Calculations on triclinic Ti5W4O40P7 (space group P1) with r2SCAN+U yield a formation energy of -2.6 eV/atom.
Calculations on hexagonal WTa2C3 (space group P6_3mc) with GGA-PBEsol yield a formation energy of -0.5 eV/atom.
Calculations on orthorhombic TiCrSbO6 (space group Cmm2) with r2SCAN+U yield a formation energy of -2.4 eV/atom.
Calculations on hexagonal Y4CaSb4Te (space group P6_3mc) with r²SCAN yield a formation energy of -1.5 eV/atom.
With r2SCAN+rVV10, we obtain for CdGa2Se4 (space group C2221) a formation energy of -0.7 eV/atom.
Calculations on HgCd3Zn2Te2Se4 (space group P-4m2) with r2SCAN+rVV10 yield a formation energy of -0.6 eV/atom.
Calculations on orthorhombic SiAsS (space group Pnna) with HSE06+D3 yield a formation energy of -0.4 eV/atom.
With r²SCAN, we obtain for LiTi2Ta6Nb10C15S6 (space group P31m) a formation energy of -0.9 eV/atom.
With r²SCAN, we obtain for monoclinic YGeTe3 (space group C2/m) a formation energy of -0.9 eV/atom.
Calculations on monoclinic HfY2O5 (space group C2/c) with r²SCAN yield a formation energy of -3.8 eV/atom.
With r²SCAN, we obtain for ortho-II YBCO6.5 a formation energy of -2.1 eV/atom.
Calculations on rhombohedral PZO (space group R-3) with r²SCAN yield a formation energy of -2.7 eV/atom.
Calculations on CuMg14CdO16 (space group Pmmm) with r2SCAN+U yield a formation energy of -2.8 eV/atom.
Calculations on orthorhombic Ni5Te3 (space group Pmmn) with r²SCAN yield a formation energy of -0.1 eV/atom.
Calculations on trigonal Fe6ZnCa5Te6O36 (space group P3) with r2SCAN+U yield a formation energy of -1.7 eV/atom.
Calculations on Rh2Pd6ZnIn7 (space group P4/mmm) with r2SCAN+rVV10 yield a formation energy of -0.6 eV/atom.
Calculations on Na4CaPd15 (space group P4/mmm) with r²SCAN yield a formation energy of -0.1 eV/atom.
Calculations on cubic MoV2O7 (space group Pa-3) with r2SCAN+U yield a formation energy of -2.2 eV/atom.
Calculations on YbGa3 (space group P63/mmc) with r²SCAN yield a formation energy of -0.5 eV/atom.
Calculations on rhombohedral TiBa4Te2O12 (space group R-3m) with r²SCAN yield a formation energy of -2.4 eV/atom.
With HSE, we obtain for monoclinic Zn16HgSr7O24 (space group P2/m) a formation energy of -1.8 eV/atom.
Calculations on YbIr3Ge2 (space group Imma) with r²SCAN yield a formation energy of -0.6 eV/atom.
Calculations on Zr2Be4H3 (space group Pm) with r²SCAN yield a formation energy of -0.3 eV/atom.
With r2SCAN+rVV10, we obtain for triclinic MoSnO4F2 (space group P-1) a formation energy of -2.1 eV/atom.